According to LDA (VWN), a freestanding sheet of MnS<sub>2</sub> (#164) (number of layers: 2) has a DOS within ~0.2 eV of E<sub>F</sub> of 0.421 states/eV per atom, a spin polarization near the Fermi level of -17.35 % and a maximum spin magnetic moment on a single atom of 2.793 Bohr magnetons.
According to HISS, the LaIr<sub>2</sub>PdAl<sub>4</sub> (10-10) surface (#166) (4.9 Å thick film) (remark: doubtful) has a DOS within ~0.2 eV of E<sub>F</sub> of 0.339 states/eV per atom.
According to DFT (LDA), a (100) surface slab of IrCu (around 11 Å thick, {111} surface in the parent cubic setting, substitutional Al on the outermost Cu sites) has a DOS within ~0.2 eV of E<sub>F</sub> of 0.880 states/eV per atom.
According to hybrid DFT (HSE06), the TaV<sub>4</sub>Ga<sub>3</sub> (100) surface (#71) (8.5 Å thick film) has a DOS within ~0.2 eV of E<sub>F</sub> of 0.415 states/eV per atom.
According to DFT (r2SCAN), a (001) surface slab of ScTi<sub>3</sub> (approximately 9 Å in thickness, {0001}-oriented in the parent hexagonal frame, lanthanum in place of the outermost scandium) has a DOS within ~0.2 eV of E<sub>F</sub> of 1.064 states/eV per atom.
At the MS-PBEl level, the (001) surface of TaPd3 (Pmmn) (9.7 Å film) shows a DOS within ~0.2 eV of E<sub>F</sub> of 0.575 states/eV per atom.
According to HISS, the HfZrTi<sub>2</sub>As<sub>2</sub> (100) surface (#107) (5.6 Å thick film) has a DOS within ~0.2 eV of E<sub>F</sub> of 0.686 states/eV per atom.
According to r²SCAN+SOC, the Pd<sub>8</sub>AuZn<sub>2</sub> (001) surface (#12) (11.8 Å thick film) has a DOS within ~0.2 eV of E<sub>F</sub> of 0.801 states/eV per atom.
At the HISS level, V<sub>3</sub>Ga<sub>2</sub> (#127) shows a DOS within ~0.2 eV of E<sub>F</sub> of 0.355 states/eV per atom.
At the hybrid DFT (HSE06) level, the MgCu<sub>2</sub>In (11-20) surface (#194) (10.9 Å thick film) (remark: doubtful) shows a DOS within ~0.2 eV of E<sub>F</sub> of 0.332 states/eV per atom.
According to r²SCAN+SOC, the BaRu<sub>2</sub>Ge<sub>2</sub> (100) surface (#70) (9.5 Å thick film) has a DOS within ~0.2 eV of E<sub>F</sub> of 0.674 states/eV per atom.
According to N12, the Y<sub>5</sub>Te (110) surface (#123) (10.7 Å thick film) has a DOS within ~0.2 eV of E<sub>F</sub> of 1.589 states/eV per atom.
According to BLYP, the (110) surface of HfPdCu (I4mm) (14.3 Å film) (remark: doubtful) has a DOS within ~0.2 eV of E<sub>F</sub> of 0.499 states/eV per atom.
According to OFR2, K<sub>2</sub>MgCoH<sub>6</sub> (#164) has a DOS within ~0.2 eV of E<sub>F</sub> of 0.302 states/eV per atom.
At the WC level, GaSn2Bi (I-42d) shows a DOS within ~0.2 eV of E<sub>F</sub> of 0.122 states/eV per atom.
According to DFT (r2SCAN), the La<sub>5</sub>In<sub>3</sub> (100) surface (#140) (12.7 Å thick film) has a DOS within ~0.2 eV of E<sub>F</sub> of 1.052 states/eV per atom.
At the DFT (PBEsol) level, the Hf<sub>2</sub>RuSi<sub>2</sub> (100) surface (#127) (9.4 Å thick film) shows a DOS within ~0.2 eV of E<sub>F</sub> of 0.629 states/eV per atom.
According to hybrid DFT (HSE06), the (001) surface of YZr5Zn6 (Immm) (7.1 Å film) has a DOS within ~0.2 eV of E<sub>F</sub> of 0.693 states/eV per atom.
According to DFT (r2SCAN), the BaSrPdGa (11-20) surface (#160) (4.4 Å thick film) has a DOS within ~0.2 eV of E<sub>F</sub> of 0.823 states/eV per atom.
According to DFT (PBEsol), a (110) surface slab of Fe<sub>4</sub>Ir (around 9 Å thick, {310} surface in the parent cubic setting, substitutional Ru on the outermost Fe sites) has a DOS within ~0.2 eV of E<sub>F</sub> of 1.218 states/eV per atom, a spin polarization near the Fermi level of -15.55 % and a maximum spin magnetic moment on a single atom of 2.664 Bohr magnetons.
At the DFT (PBEsol) level, the MnNiN<sub>2</sub> (110) surface (#122) (4.5 Å thick film) shows a DOS within ~0.2 eV of E<sub>F</sub> of 0.614 states/eV per atom.
At the vdW-DF2 level, the NbSn<sub>2</sub> (100) surface (#139) (9.1 Å thick film) shows a DOS within ~0.2 eV of E<sub>F</sub> of 0.850 states/eV per atom.
At the DFT (PBEsol) level, the La<sub>2</sub>Pd<sub>2</sub>In (100) surface (#127) (11.7 Å thick film) shows a DOS within ~0.2 eV of E<sub>F</sub> of 0.710 states/eV per atom.
According to HSE12, Ta<sub>5</sub>Mo<sub>4</sub> (#139) has a DOS within ~0.2 eV of E<sub>F</sub> of 0.520 states/eV per atom.
According to DFT (PBEsol), Pd has a DOS within ~0.2 eV of E<sub>F</sub> of 2.217 states/eV per atom and a mean magnitude of the group velocity on the Fermi surface of 2.952 10⁵ m/s.
According to DFT (r2SCAN), the (11-20) surface of WMo2Ru3 (P-6m2) (6.9 Å film) has a DOS within ~0.2 eV of E<sub>F</sub> of 1.107 states/eV per atom.
At the DFT (LDA) level, HfSeTe (P-3m1) shows a DOS within ~0.2 eV of E<sub>F</sub> of 0.199 states/eV per atom.
At the WC+SOC level, the ZrCd (101) surface (#129) (8.7 Å thick film) shows a DOS within ~0.2 eV of E<sub>F</sub> of 1.042 states/eV per atom.
At the DFT (PBEsol) level, the (10-10) surface of La2PtAs2 (P63/mmc) (11.3 Å film) shows a DOS within ~0.2 eV of E<sub>F</sub> of 0.352 states/eV per atom.
According to DFT (PBEsol), the Ag<sub>5</sub>In<sub>4</sub> (001) surface (#2) (8.8 Å thick film) has a DOS within ~0.2 eV of E<sub>F</sub> of 0.429 states/eV per atom.
At the optB88-vdW level, RhPt2Al4 (R-3m) shows a DOS within ~0.2 eV of E<sub>F</sub> of 0.140 states/eV per atom.
According to DFT (r2SCAN), the Ca<sub>4</sub>Al<sub>2</sub>N (110) surface (#141) (8.5 Å thick film) has a DOS within ~0.2 eV of E<sub>F</sub> of 0.396 states/eV per atom.